Calculated properties

* monoclinic MgHg2SeTe2 [Cm, #8], (010)-oriented surface, slab thickness = 4.5 Å: HISS+SOC valence band maximum below the vacuum level 6.09 eV
* Mg8Bi [I4/mmm], (110) surface, 13.7 Å film: DFT-r2SCAN ⟨dNN⟩ 3.163 Å, film thickness t from the outermost nuclear positions 11.89 Å, minimum nearest-neighbour distance 3.136 Å
* AuAg3In [R3m], (11-20) surface, 8.9 Å film: DFT-r2SCAN ⟨dNN⟩ 2.817 Å, film thickness t from the outermost nuclear positions 8.260 Å, minimum nearest-neighbour distance 2.762 Å
* monoclinic CdSnO2 [P2_1/m, #11], (001)-oriented surface, slab thickness = 15.3 Å: r2SCAN+D3(BJ)-ATM valence band maximum below the vacuum level 5.32 eV
* tetragonal Nb3Al2 [P4/mbm, #127], (100)-oriented surface, slab thickness = 13.9 Å: DFT-HSE06 N(E) within ~0.2 eV of EF 0.491 states/eV per atom
* Ga7As4Sb3 [Cm]: SCAN calculated electronic gap between occupied and empty levels 0.000 eV
* NaBH3 [P-1], (100) surface, 14.3 Å film: DFT-r2SCAN (remark: doubtful: a missing or small moment may come from starting with too little spin, or none) surface formation energy 1.23 J m-2
* tetragonal Fe2Ni3Cu [P4/mmm, #123]: DFT-PBEsol B0 202 GPa
* rhombohedral SrSnO3 [R-3c, #167], (11-20)-oriented surface, slab thickness = 5.8 Å: DFT-HSE06 calculated band gap 3.38 eV [lab value: bulk SrSnO3 (orthorhombic perovskite, Pnma): band gap = 4.27 eV (indirect)]
* orthorhombic Mg3HgSe4 [Pmn2_1, #31], Au_{Hg}, 1 in every 4 substituted: MACE-MPA-0 (machine-learned potential) substitutional energy 0.88 eV
* trigonal ScAl2N3 [P3m1, #156], neutral V_{N} (site 4 of 6), 48-atom simulation cell: DFT-HSE06 calculated largest energy gap near the Fermi level 1.666 eV, calculated electronic gap between occupied and empty levels 0.000 eV
* tetragonal CaRuCoAs2 [I-4m2, #119], (100)-oriented surface, slab thickness = 4.0 Å: DFT-PBEsol net magnetic moment μ 0.12 μ_B/atom
* pseudobrookite-type Al2TiO5, Sn_{Al}, 1 in every 12 substituted: DFT-PBEsol substitutional energy 5.49 eV
* Sc5RhGa4 [P4/mmm], (110) surface, 4.7 Å film: r2SCAN+SOC (remark: doubtful: it includes the strain energy of another functional's geometry) surface formation energy 1.34 J m-2
* CdZn7S8 [Pm], Al substituting for Zn (site 4 of 7), 1 in 14: SevenNet-0 (machine-learned potential) substitutional energy -0.42 eV
* SrRhCoO6 [P312]: r2SCAN-L N(E) within ~0.4 eV of EF 0.513 states/eV per atom, spin polarization near the Fermi level -41.46 %, maximum site-projected spin moment 1.062 μB
* hexagonal Fe3Al2Ge [P6_3/mmc, #194], (10-10)-oriented surface, slab thickness = 8.4 Å: DFT-HSE06 work function φ 4.34 eV
* tetragonal RbAuS2 [P4/mbm, #127]: DFT (LDA) elastic stiffness c44 16.44 GPa, ν_VRH 0.294, isotropic aggregate VP 3.150 km s⁻¹, transverse sound velocity vt of the polycrystalline aggregate 1.702 km s⁻¹, Debye temperature derived from elastic moduli 195.1 K
* rhombohedral La3AlS6 [R3, #146]: DFT-r2SCAN Debye temperature derived from elastic moduli 261.0 K
* orthorhombic Cs2S [Pnma, #62], (001)-oriented surface, slab thickness = 15.4 Å: DFT-r2SCAN valence band maximum below the vacuum level 2.77 eV
* rhombohedral Sc4Ir3 [R-3m, #166]: r2SCAN+SOC N(E) within ~0.2 eV of EF 0.545 states/eV per atom
* monoclinic Cs4Ac3YTe8 [C2/m, #12]: MACE-MPA-0 (machine-learned potential) formation energy -1.50 eV atom⁻¹
* rhombohedral Mg4AuZn3 [R-3m, #166], Pt_{Au}, 1 in every 4 substituted: DFT-r2SCAN N(E) within ~0.4 eV of EF 0.288 states/eV per atom
* orthorhombic Y2Ge5 [Pmmn, #59], (100)-oriented surface, slab thickness = 3.9 Å: DFT-r2SCAN ⟨dNN⟩ 2.627 Å, film thickness t from the outermost nuclear positions 3.770 Å, minimum nearest-neighbour distance 2.476 Å